Computed values

compound & symmetry & case & method & result & experiment \\
\hline
VWO5 & Cm & - & PBEsol & magnetic moment 0.12 μB per atom & - \\
ordered Ba$_{0.5}$Ca$_{0.5}$Cu$_{2}$O$_{3}$ & P2$_{1}$/m, no. 11 & - & r2SCAN & density 5.190 g/cm³; mean distance to the nearest neighbour 1.929 Å; lattice constant a 3.794 Å; lattice constant b 9.798 Å; lattice constant c 9.101 Å; β of the conventional cell 93.76 ° & - \\
Ir3CuAl4 & I4/mmm & I4/mmm order with 42% unlike pairs & HSE06 & theoretical band gap 0.00 eV & - \\
RbAgSiF6 & P312 & - & PBEsol & formation energy -2.69 eV per atom & - \\
Zr3Pd2NiAl3 & P-62m & +1% uniaxial strain along [11-20] & HSE06 & density of states within about 0.2 eV of the Fermi level 0.213 states/eV per atom & - \\
ordered In$_{0.5}$Ga$_{0.25}$Al$_{0.25}$N & Amm2, no. 38 & +0.5% uniaxial strain along [100] & HSE06 & onset of strong absorption (10 per μm) 3.564 eV; reflectance at 589 nm 18.62 %; refractive index at 589 nm 2.512; extinction coefficient at 589 nm 0.113; refractive index at 193 nm 2.661; extinction coefficient at 193 nm 0.819 & - \\
rubidium germanium chloride & R$\bar{3}$, no. 148 & - & PBEsol & formation energy -1.32 eV per atom & - \\
Ga2PAs & P3m1 & - & HSEsol & theoretical smallest direct gap 1.554 eV & GaP0.5As0.5 (alloy, F-43m): smallest direct gap 2.04 eV (polycrystal, 1e+17 carriers per cm³, 300 K, electroreflectance) \\